[a study of an altermagnet's splitting in HSE06 (with r²SCAN+U's k-mesh correction)] Co2O(SO4) in I41/amd, #141 (remark: from a coarse k-mesh): average altermagnetic splitting ⟨ΔE⟩ from HSE06 = 0.055 eV
[rev-vdW-DF2] (SO2)(Cl2) in P2/c, #13: magnetic moment = 0.00 Bohr magnetons per atom
[r²SCAN+rVV10] SrIn2Te2Cl2 in P3m1, #156: mass per unit volume = 4.52 g/cm^3, E_hull (compound itself excluded from the hull) = 47 meV atom⁻¹, cohesive energy per atom = 3.58 eV/atom
[r²SCAN+U] InVF6 in Imma, #74: magnetic moment = 0.00 Bohr magnetons per atom
[HSE06] LaZnNS in Cmc21: magnetic moment = 0.00 Bohr magnetons per atom
[r²SCAN] NaScTi2O6 in P21/m: V/N = 10.4 Å3/atom
[r²SCAN0] rubidium hexafluorozirconate (Rb2ZrF6) in P-3m1, #164: computed direct band gap = 10.54 eV, mass per unit volume = 4.07 g/cm^3, E_hull (compound itself excluded from the hull) = 10 meV atom⁻¹
[GGA-PBE] Sr2BiO2(AsO4) in Cmc21, #36: mass per unit volume = 5.36 g/cm^3, E_hull (compound itself excluded from the hull) = -24 meV atom⁻¹, cohesive energy per atom = 4.84 eV/atom
[r²SCAN] BaAlBO4 in R3, #146: formation energy per atom = -3.09 eV/atom
[r²SCAN] KCdTl in Imma, #74: formation energy per atom = -0.11 eV/atom
[HSE06] Bi2MoO5Br2 in Amm2, #38: computed band gap = 2.58 eV
[r²SCAN] MoMn2Ge5 in P-4n2, #118: mass per unit volume = 7.63 g/cm^3, E_hull (compound itself excluded from the hull) = 117 meV atom⁻¹, cohesive energy per atom = 3.95 eV/atom, DOS(EF) = 0.24 per eV per atom
[HSE06] ZnGe5As2 in P-4m2, #115: computed band gap = 0.19 eV
[HSE06] Cs2AgRhCl6 in P-3m1, #164: computed direct band gap = 2.84 eV
[r²SCAN] VCrB8 in P2/m, #10: magnetic moment = 0.00 Bohr magnetons per atom
[AFQMC on cohesion (against r²SCAN+rVV10)] CsCl-type thallium(I) iodide in Pm-3m, #221: ΔE_coh (AFQMC − DFT) = 0.01 eV/atom
[GGA-PBE] Nd4O4BrCl3 in P4mm (remark: 4f levels left out): computed direct band gap = 4.70 eV
[GGA-PBE] UTa5Si3 in Fmmm: maximum local magnetic moment = 1.53 μ_B, saturation magnetization = 0.14 T, absolute value of the spin polarization at EF = 7 %, lowest energy among non-FM spin configurations, referenced to FM = 3 meV per magnetic atom
[AFQMC on cohesion (against r²SCAN)] lead(II) bromide (PbBr2) in Fm-3m, #225: ΔE_coh (AFQMC − DFT) = 0.14 eV/atom
[GGA-PBE] BiRhTe in Pca21, #29: magnetic moment = 0.00 Bohr magnetons per atom
[HSE06] BaLuAuSe3 in Cmcm: computed direct band gap = 2.20 eV
[r²SCAN+rVV10] TlPbF3 in Pnma, #62: magnetic moment = 0.00 Bohr magnetons per atom
[r²SCAN] rhombohedral LaGaO3 in R-3c: formation energy per atom = -2.96 eV/atom
[r²SCAN+U] LuFeO3 in Cmcm: mass per unit volume = 8.65 g/cm^3, E_hull (compound itself excluded from the hull) = 62 meV atom⁻¹ [observed: LuFeO3 (Pnma): density = 8.46 g/cm³ (single crystal, X-ray density, X-ray diffraction)]
[HSE06] K2Fe6O9 in P-1, #2: Eg^HSE06 = 2.32 eV
[r²SCANh] Sr2HfTiO6 in C2/m, #12: formation energy per atom = -3.56 eV/atom
[GGA-PBE] Li5IO6 in C2/m, #12: magnetic moment = 0.00 Bohr magnetons per atom
[r²SCAN+rVV10] Mn2Co2Si in I41md: formation energy per atom = -0.40 eV/atom
[r²SCAN+rVV10] Ti2Fe3Sb2 in R3m, #160, without spin polarization: V/N = 14.6 Å3/atom
[r²SCAN] KY5Ag4O10 in R-3m: computed direct band gap = 3.34 eV
[r²SCAN] Ba3TiTc2O9 in Amm2, #38: mass per unit volume = 6.78 g/cm^3, E_hull (compound itself excluded from the hull) = 0 meV atom⁻¹, cohesive energy per atom = 6.01 eV/atom
[r²SCAN+rVV10] RbLiSb2O6 in P-31m, #162: G = 30 GPa, E = 77 GPa